Calculated properties

GaCl3 adsorbed on a full inhibitor layer of aniline (bound by aniline → C6H6N* + ½ H2; 4.5 per nm²), less one molecule per cell, on pristine TiN(100) (in-plane cell area 1.78 nm²) was studied in transition-state theory on r2SCAN+rVV10 (remark: not checked against measurements; with estimated vibrations), where its Arrhenius Ea for molecular desorption at 250 °C equals 1.73 eV, its log10 of the pre-exponential for desorption of the adsorbed molecule without reaction, in s⁻¹, at 250 °C equals 17.5, its log10 of the rate coefficient for molecular desorption in s⁻¹ at 150 °C equals -3.1, its log10 of the rate coefficient for molecular desorption in s⁻¹ at 250 °C equals 0.8 and its log10 of the rate coefficient for molecular desorption in s⁻¹ at 350 °C equals 3.5. The reaction O-[C3H9Si]* + MoO2Cl2 → O-MoOCl2(O[C3H9Si])* at a full inhibitor layer of (dimethylamino)trimethylsilane (bound by SiMe3(NMe2) + H* → SiC3H9* + C2H7N; 2.8 per nm²), less one molecule per cell, on wurtzite ZnO(0001) surface hydroxylated with 5.6 OH/nm² at bridging sites (surface cell area 1.44 nm², p = 10 Pa) was studied in transition-state theory on HSE06-D3(BJ)//r2SCAN+rVV10 (remark: not checked against measurements; an unconfirmed saddle; other bonds change too; the polar slab has an unscreened field; with estimated vibrations), where its log10 of the rate constant from the adsorbed state in s⁻¹ at 400 °C equals -5.3. Within transition-state theory on HSE06-D3(BJ)//r2SCAN+rVV10, tetrakis(dimethylamido)hafnium adsorbed on a full inhibitor layer of benzotriazole (bound by benzotriazole + OH* → C6H4N3* + H2O; 4.2 per nm²) on amorphous HfO₂ surface bearing 6.7 OH groups per nm² (surface cell area 1.19 nm², p = 10 Pa) (remark: not checked against measurements; one patch of a glass that a learned potential made; with estimated vibrations) is found to have a lg θeq for molecular adsorption at 250 °C, with no reactions considered of -7.9. The reaction Mo(PhEt)2 → C16H19Mo* + H* (by C-H scission; Mo(PhEt)2 = bis(ethylbenzene)molybdenum) on amorphous WO3 with 4.1 OH per nm² (a model of tungsten's native oxide) (1.46 nm² cell, gas at 10 Pa) was studied in transition-state theory on r2SCAN+rVV10 (remark: this method missed its lab check on sticking probabilities; a by-product's leaving isn't counted; a lower path may exist; a structure isn't fully relaxed; an electron probably moves on adsorption; an upper limit; one patch of a glass that a learned potential made; the adsorbed molecule is an ion; with estimated vibrations), where its log10 of net reaction events per site per second at 150 °C, disregarding competing reactions equals -33.2, its log10 of net reaction events per site per second at 250 °C, disregarding competing reactions equals -24.8, its log10 of net reaction events per site per second at 350 °C, disregarding competing reactions equals -20.3 and its log10 of net reaction events per site per second at 450 °C, disregarding competing reactions equals -17.9. Within optB88-vdW//r2SCAN+rVV10, bis(2,4-dimethylpentadienyl)ruthenium adsorbed on bare Cu(111) (1.48 nm² cell) (remark: not checked against measurements) is found to have an energy of molecular adsorption, with negative values meaning bound of -1.01 eV. Bis(ethylcyclopentadienyl)ruthenium adsorbed on a full inhibitor layer of butanethiol (bound by BuSH → C4H9S* + ½ H2; 5.7 per nm²), less one molecule per cell, on Ru(0001), with a quarter layer of O in hcp hollows (2×2) (1.76 nm² cell) was studied in optB88-vdW//r2SCAN+rVV10 (remark: not checked against measurements; the reference layer relaxed to a lower form), where its energy of molecular adsorption, with negative values meaning bound equals -0.82 eV. The reaction MoCl5 → MoCl4* + Cl* at a full inhibitor layer of bis(dimethylamino)dimethylsilane (bound by SiMe2(NMe2)2 → SiC4H12N* + C2H6N*; 1.3 per nm²) on clean (001) surface of C54-TiSi₂ (surface cell area 1.57 nm², p = 10 Pa) was studied in transition-state theory on optB88-vdW//r2SCAN+rVV10 (remark: not checked against measurements; from a constrained structure, not a true saddle; other bonds change too; the inhibitors move aside, over an unknown barrier; the slab has a lower form; with estimated vibrations), where its log10(k_rev/s⁻¹) at 400 °C equals 11.7. Within rev-vdW-DF2//r2SCAN+rVV10, the reaction C8H17S* + H2O → OctSH + OH* at a full inhibitor layer of 1-octanethiol (bound by OctSH → C8H17S* + ½ H2; 6.1 per nm²) on clean (110) facet of W (in-plane cell area 1.48 nm²) (remark: r2SCAN+rVV10 missed its lab check on layers' densities and losses) is found to have an E(adsorbed products) − E(separated reactants) of 0.91 eV, an overall energy change of reaction from isolated reactants to isolated products of 2.22 eV, an overall energy change from isolated reactants to isolated products (with annealing of the surface) of 1.94 eV and a desorption energy E_des of the gas-phase product of 1.31 eV. Within transition-state theory on optB88-vdW//r2SCAN+rVV10, the reaction C3H9Si* + H2O → C3H10OSi + H* at a full inhibitor layer of (dimethylamino)trimethylsilane (bound by SiMe3(NMe2) + H* → SiC3H9* + C2H7N; 2.5 per nm²) on amorphous RuO₂ film on Ru(0001) bearing 3.8 OH/nm² (model of the native oxide on Ru) (surface cell area 1.57 nm², p = 10 Pa) (remark: r2SCAN+rVV10 missed its lab check on layers' densities and losses; a higher saddle may lie on the way; a lower path may exist; its electronic state is in doubt; one patch of a glass that a learned potential made; with estimated vibrations) is found to have a log10 of the rate constant from the adsorbed state in s⁻¹ at 250 °C of -5.1. Bis(ethylcyclopentadienyl)ruthenium adsorbed on a full inhibitor layer of (3-aminopropyl)triethoxysilane (bound by APTES + H* → SiC7H18NO2* + C2H6O; 0.7 per nm²) on methylated a-SiO₂ (SiOCH model) with 2.8 Si-CH₃ and 1.4 OH per nm² (surface cell area 1.45 nm², p = 10 Pa) was studied in transition-state theory on optB88-vdW//r2SCAN+rVV10 (remark: not checked against measurements; one patch of a glass that a learned potential made; the slab may have a lower form; with estimated vibrations), where its lg θeq for molecular adsorption at 250 °C, with no reactions considered equals -4.3. Within HSE06-D3(BJ)//r2SCAN+rVV10, tetrakis(dimethylamido)titanium adsorbed on a full inhibitor layer of acetylacetone (enol) (bound by Hacac + OH* → C5H7O2* + H2O; 2.0 per nm²), less one molecule per cell, on amorphous TiO₂ surface bearing 4.1 OH groups per nm² (in-plane cell area 1.46 nm²) (remark: not checked against measurements; one patch of a glass that a learned potential made) is found to have an energy of molecular adsorption, with negative values meaning bound of -1.06 eV. Within transition-state theory on HSE06-D3(BJ)//r2SCAN+rVV10, the reaction Ru(tmm)(CO)3 → C7H5O3Ru* + H* (by C-H scission, and then H2O leaves to the gas; Ru(tmm)(CO)3 = tricarbonyl(trimethylenemethane)ruthenium) at a full inhibitor layer of ethanol (bound by EtOH + OH* → C2H5O* + H2O; 5.7 per nm²), less one molecule per cell, on OH-terminated wz-CoO(0001), 5.7 bridge-bonded OH per nm², a model for cobalt's native oxide (surface cell area 1.40 nm², p = 10 Pa) (remark: not checked against measurements; other bonds change too; the inhibitors move aside, over an unknown barrier; with estimated vibrations) is found to have an Arrhenius activation energy for desorption of the gaseous product at 250 °C of 1.30 eV and a log10 of the desorption rate constant of the gaseous product in s⁻¹ at 250 °C of 4.2.